With HISS + transition-state theory with a kT/h prefactor, we obtain for silicon dangling bond with two Si neighbors and one O neighbor, near the interface of a HfO2/SiO2 bilayer on Si(001) (0.6 Å into the Si from interface 1, the upper (001) face of Si against SiO2, total charge 0, reaction: Si-H → bare Si + H in a nearby bond) (remark: one path at one site in one model; the products have a lower arrangement; the same calculation in HSE06 missed its lab check) a log10 of the zero-point-corrected reverse rate per second (at 125 °C) of 4.3 and a log10 of the zero-point-corrected reverse rate per second (at 400 °C) of 8.1.
With scalar-relativistic MP2, we obtain for a free pair of neutral strontium and technetium atoms (lowest potential curve found, separated-atom asymptote set to zero) (remark: not checked against measurements; far from CCSD(T), as second order isn't enough) an interaction energy (1.6 Å apart) of 10.21 eV.
With optB88-vdW//rev-vdW-DF2, we obtain for Al(CH3)2Cl(a) → Al(CH3)2(a) + Cl(a) on the Mo(110) facet (remark: this method puts whole depositions too far uphill) a reaction energy (each species adsorbed separately) of -0.41 eV.
With ωB97M-V//ωB97X-D3(BJ), we obtain for gaseous HfCl2(OEt) (name: dichloro(ethoxo)hafnium) a change in the cation's energy on relaxing from the neutral's geometry of -0.27 eV and a change in the anion's energy on relaxing from the neutral's geometry of -0.03 eV.
With DFT-r2SCAN, we obtain for Ge_In + H near the interface of amorphous HfO2 on amorphous In2O3 (3.1 Å deep in a-In2O3, measured from interface 1) (remark: one site in one model; shallow levels aren't counted) a stable charge with the Fermi level at the VBM of amorphous In2O3 of 4 e and a stable charge with the Fermi level at the CBM of amorphous In2O3 of 2 e.
With ωB97M-V//ωB97X-D3(BJ), we obtain for the gas-phase dissociative electron attachment e⁻ + GaMe2Br → GaMeBr⁻ + CH3 (remark: not checked against measurements) a thermochemical threshold energy at 0 K of 1.17 eV.
With DFT-HSE06, we obtain for oxygen interstitial close to the amorphous Al2O3/amorphous InGa3Zn2O8 interface (0.9 Å into the amorphous InGa3Zn2O8 from interface 2, bonded to 1 Al + 1 Ga + 1 O at charge +2, bonded to 1 Ga + 1 In + 1 Zn at charge -2) (remark: one site in one model; a metastable level; the glass itself may hold the carrier; this method missed its lab check) a transition level above valence band of amorphous InGa3Zn2O8 (+2/+1) of 0.95 eV, a transition level below conduction band of amorphous InGa3Zn2O8 (+2/+1) of 1.91 eV, a transition level above valence band of amorphous Al2O3 (+2/+1) of 0.57 eV, a transition level below conduction band of amorphous Al2O3 (+2/+1) of 4.87 eV, a transition level above valence band of amorphous InGa3Zn2O8 (+1/0) of 0.66 eV and a transition level below conduction band of amorphous InGa3Zn2O8 (+1/0) of 2.20 eV.
With harmonic transition-state theory on RPBE//rev-vdW-DF2, we obtain for CH2CHCH2* → CH2CH* + CH2* on Si-terminated NiSi2(111) a log10 of the forward rate constant in s⁻¹ (200 °C) of -6.0, a log10 of the forward rate constant in s⁻¹ (300 °C) of -2.5, a log10 of the forward rate constant in s⁻¹ (400 °C) of 0.0 and a log10 of the backward rate constant in s⁻¹ (300 °C, per site at unit coverages) of 1.3.
With rev-vdW-DF2, we obtain for the reaction Ru(cymene)(chd)* → Ru(cyclo[CH2CHCHCHCHCH])(cymene)* + H* on Ru(10-15) (chd: 1,3-cyclohexadiene, cymene: p-cymene) a C-H distance in the transition state (breaking bond) of 1.37 Å, a magnitude of the transition state's imaginary frequency (rigid slab) of 475 cm-1, a net Bader charge on the adsorbate in the transition state of -0.76 e and a zero-point correction to the forward barrier of -0.14 eV.
Calculations on a free pair of neutral silicon and bismuth atoms (lowest state identified, atoms colliding head-on, vs. initial relative kinetic energy) with scalar-relativistic MP2 (remark: not checked against measurements; lacks spin-orbit coupling, which matters here) yield a distance of closest approach (at 1 eV) of 1.869 Å, a distance of closest approach (at 3 eV) of 1.785 Å, a distance of closest approach (at 10 eV) of 1.612 Å, a distance of closest approach (at 30 eV) of 1.379 Å and a distance of closest approach (at 100 eV) of 1.087 Å.
Calculations on O vacancy in amorphous In–Ga–O with a cation ratio In:Ga of 1:5 (independent structural model 6 with 180 atoms) with HISS + transition-state theory with r2SCAN prefactors (remark: a learned potential made the glass; not checked against measurements; corrected for the glass's own relaxation) yield a log10 of the defect's diffusivity in cm²/s (at 100 °C, Fermi level at the conduction band minimum, with trapping at charge 0) of -42.3, a log10 of the defect's diffusivity in cm²/s (at 200 °C, Fermi level at the conduction band minimum, with trapping at charge 0) of -33.5, a log10 of the defect's diffusivity in cm²/s (at 300 °C, Fermi level at the conduction band minimum, with trapping at charge 0) of -27.7 and a log10 of the defect's diffusivity in cm²/s (at 400 °C, Fermi level at the conduction band minimum, with trapping at charge 0) of -23.7.
Calculations on the gas-phase dissociative electron attachment e⁻ + Si(allyl)Cl3 → SiCl3⁻ + allyl with CCSD(T)//ωB97X-D3(BJ) (remark: not checked against measurements) yield a thermochemical threshold energy at 0 K of 0.45 eV.
With DFT-r2SCAN, we obtain for interstitial oxygen (O_i) diffusion in tetragonal TiAl3 (I4/mmm, No. 139) (at the energy maximum along the (001) in-plane migration path, 3 Al and 1 Ti around O) a shortest O-Al distance of 1.77 Å, a shortest O-Ti distance of 1.99 Å, a distance of O from the nearest ideal Al site of 1.46 Å and a length of O's hop of 1.53 Å.
With rev-vdW-DF2, we obtain for Mo on Te's site beside a vacancy of Te across the layer in free-standing monolayer 2H-MoTe2 (remark: such values missed their lab check) a transition level above valence band (+2/+1) of -0.46 eV, a transition level below conduction band (+2/+1) of 1.57 eV, a transition level relative to the vacuum level (+2/+1) of -5.54 eV, a transition level above valence band (+1/0) of 0.04 eV, a transition level below conduction band (+1/0) of 1.06 eV and a transition level relative to the vacuum level (+1/0) of -5.04 eV.
Calculations on Zn on Al's site in wurtzite AlN (P63mc) (charge -1, no free-carrier scattering, 1e20 defects/cm³, averaged over directions) with HSE06 (partly with r2SCAN force constants) + T-matrix and Boltzmann transport (remark: the same calculation in r2SCAN missed its lab check on dopants that give free carriers) yield a lattice thermal conductivity at 300 K (with only the defect's mass change) of 201 W/(m K).
Calculations on the V_Si defect in sinoite (Si2N2O) (charge -3, spin 1/2, about C1 symmetry, nucleus: N with 3 Si at 1.69 to 1.75 Å, 2.79 Å from the atom with the most spin) with r2SCAN on HSE06 geometries (remark: in a test radical the isotropic part was over 25% off the all-electron value) yield an isotropic ¹⁴N hyperfine coupling a of 3.07 MHz and an axial ¹⁴N hyperfine coupling b (A∥ = a + 2b) of 1.71 MHz.